Calculated properties

Formula; System; Theory; QTAIM atomic charge of Y in the ground state [e]; Defect-induced change in the Bader charge on yttrium [e]
bixbyite yttrium oxide; O interstitial neighboring an O interstitial, charge 0, atom: Y with 7 O at 2.22 to 2.36 Å, 2.2 Å from the defect; r2SCAN; 2.19; -0.01